DFT (r2SCAN) gives MnIr5 [Cmmm] a net magnetization of 0.35 μB per atom. DFT (r2SCAN) gives the (110) rock-salt NpTe surface (8.6 Å thick film) (remark: doubtful) a net magnetization of 2.29 μB per atom. hybrid DFT (HSE06) gives the (001) γ-MnO2 surface [C2/m, monoclinic] (15.0 Å thick film) (remark: not the ground state) a net magnetization of 1.00 μB per atom. DFT-PBEsol predicts that the (100) FePdNi4 surface [C2/m, monoclinic] (7.5 Å thick film) has a net magnetization of 0.99 μB per atom. HSE03 predicts that a film with its surfaces parallel to the (10-11) planes of Zr3O2 (approximately 12 Å thick, with Ti on the outermost Zr sites) has a net magnetization of 0.08 μB per atom. r2SCAN+rVV10 gives Hf2MnO3 [P-62c, hexagonal] a net magnetization of 0.53 μB per atom. rVV10 predicts that Sc3Hf3MnTe2 [P-62m, hexagonal] has a net magnetization of 0.13 μB per atom. DFT-PBEsol predicts that SrFe2Se4 [I4/m, tetragonal] has a net magnetization of 0.12 μB per atom. DFT-PBEsol predicts that the (110) surface of RhPd4Ni4 [I4/mmm] (11.2 Å film) has a net magnetization of 0.60 μB per atom. DFT-PBEsol gives Nd2Al2SiGe3 [P3m1, trigonal] a net magnetization of 0.87 μB per atom. HSE06+D3(BJ) gives a two-dimensional (2D) nanosheet of MnS2O6F2 [P-3, trigonal] (3L) a net magnetization of 0.45 μB per atom. DFT (r2SCAN) predicts that LiCrCoIO6 [R3, rhombohedral] has a net magnetization of 0.50 μB per atom. r2SCAN+rVV10 predicts that the (100) FeIr2Rh surface [I4/mmm, tetragonal] (3.8 Å thick film) has a net magnetization of 1.03 μB per atom. AM05 gives Pt4NiAl2Co3 [Amm2, orthorhombic] a net magnetization of 0.58 μB per atom. DFT (r2SCAN) gives the (110) surface of TaMnCo2 [Fm-3m] (6.2 Å film) a net magnetization of 1.25 μB per atom. DFT-PBEsol predicts that the (110) K3ReH6 surface [Fm-3m, cubic] (9.0 Å thick film) has a net magnetization of 0.07 μB per atom. BEEF-vdW predicts that a film with its surfaces parallel to the (10-10) planes of Fe3Ga (approximately 13 Å thick, with Ti on the outermost Fe sites) (remark: doubtful) has a net magnetization of 1.21 μB per atom. hybrid DFT (HSE06) gives RuNi5 [Pmmn] a net magnetization of 1.04 μB per atom. DFT-PBEsol predicts that CaGdLi2Pb2 [C2/m] has a net magnetization of 1.16 μB per atom. hybrid DFT (HSE06) gives the (010) MnRh6Al5 surface [Cmmm, orthorhombic] (12.6 Å thick film) a net magnetization of 0.41 μB per atom. HSEsol gives the (010) Fe2Nb2O7 surface [C2/m, monoclinic] (12.1 Å thick film) a net magnetization of 0.73 μB per atom. vdW-DF2 gives the (100) CrAs2 surface [C2/m, monoclinic] (15.3 Å thick film) a net magnetization of 0.12 μB per atom. r2SCAN+rVV10 gives the (100) KNa2CrO4 surface [I-42m, tetragonal] (8.6 Å thick film) a net magnetization of 0.12 μB per atom. DFT-PBEsol gives Nb4Mn4Ru4AlGa3 [P-43m] a net magnetization of 0.23 μB per atom. PBEsol+SOC predicts that the (100) surface of FePd2Ni5 [I4/mmm] (3.6 Å film) has a net magnetization of 0.89 μB per atom. r2SCAN+rVV10 gives the (10-10) surface of PdNi5 [P-3m1] (11.0 Å film) a net magnetization of 0.70 μB per atom. DFT-PBEsol predicts that CaNi2O5 [Pmmn, orthorhombic] has a net magnetization of 0.19 μB per atom. DFT-PBEsol predicts that the (010) CoPt2Cu4 surface [Immm, orthorhombic] (9.0 Å thick film) has a net magnetization of 0.31 μB per atom. hybrid DFT (HSE06) predicts that the (110) HfCoNiGa surface [F-43m, cubic] (6.3 Å thick film) has a net magnetization of 0.28 μB per atom. DFT (LDA) gives Co4Al [C2/m] a net magnetization of 1.02 μB per atom. DFT-PBEsol gives Mn4Al3Zn [Im-3m] a net magnetization of 1.04 μB per atom. hybrid DFT (HSE06) predicts that Cs2KCrBr6 [Fm-3m, cubic] has a net magnetization of 0.30 μB per atom.